Na₂AgSb [Cmcm] by HSE06 → calculated smallest valence-to-conduction band separation at the same k-point 1.15 eV, calculated SOC-corrected band gap 1.02 eV
K3Cu3As2 [R-3m] by HSE06 → calculated smallest valence-to-conduction band separation at the same k-point 2.03 eV, calculated SOC-corrected band gap 2.02 eV, density ρ 3.75 g/cm³, ΔE vs. competing phases -45 meV per atom
La₄Ga₆O₁₅ [Ima2] by HSE06 → calculated smallest valence-to-conduction band separation at the same k-point 4.76 eV, density ρ 5.95 g/cm³, ΔE vs. competing phases 8 meV per atom
perovskite CaZrS3 [Pnma] by HSE06 → calculated smallest valence-to-conduction band separation at the same k-point 2.02 eV, calculated SOC-corrected band gap 2.00 eV
PbTiO₄ [I4₁md] by HSE06 → calculated smallest valence-to-conduction band separation at the same k-point 2.69 eV, density ρ 7.37 g/cm³, ΔE vs. competing phases 91 meV per atom
CsCuZrSe₃ [Cmcm] by HSE06 → calculated smallest valence-to-conduction band separation at the same k-point 1.03 eV, calculated SOC-corrected band gap 0.98 eV
Ba₂CuO₂Cl [R3̄m] by HSE06 → calculated smallest valence-to-conduction band separation at the same k-point 3.89 eV, calculated SOC-corrected band gap 3.87 eV
CuMg2InSe4 [I-42m] by HSE06 → calculated smallest valence-to-conduction band separation at the same k-point 1.90 eV, calculated SOC-corrected band gap 1.82 eV
MgGa₂SnN₄ [I4̄] by HSE06 → calculated smallest valence-to-conduction band separation at the same k-point 2.39 eV, calculated SOC-corrected band gap 2.38 eV
InAsS₄ [I4̄] by HSEsol → calculated smallest valence-to-conduction band separation at the same k-point 3.38 eV, calculated SOC-corrected band gap 2.97 eV, density ρ 3.46 g/cm³, ΔE vs. competing phases 75 meV per atom
Ba₃P₄ [Fdd2] by HSE06 → calculated smallest valence-to-conduction band separation at the same k-point 1.09 eV, calculated SOC-corrected band gap 1.10 eV
α-aluminum oxyhydroxide by HSE06 → calculated smallest valence-to-conduction band separation at the same k-point 7.74 eV
TbO(NO3) [P-421m] by HSE06 (remark: 4f levels left out) → calculated smallest valence-to-conduction band separation at the same k-point 5.32 eV, calculated SOC-corrected band gap 5.21 eV
ZnGa₂SiAs₄ [I4̄2m] by HSE06 → calculated smallest valence-to-conduction band separation at the same k-point 1.76 eV, calculated SOC-corrected band gap 1.63 eV
Ba₂S₃ [I4₁md] by HSE06 → calculated smallest valence-to-conduction band separation at the same k-point 2.63 eV, calculated SOC-corrected band gap 2.63 eV, density ρ 4.23 g/cm³, ΔE vs. competing phases 59 meV per atom [experiment: density 4.13 g/cm³ (single crystal, X-ray density, X-ray diffraction)]
LiTlZnS2 [I-4m2] by r²SCANh → calculated smallest valence-to-conduction band separation at the same k-point 2.69 eV, density ρ 5.46 g/cm³, ΔE vs. competing phases 37 meV per atom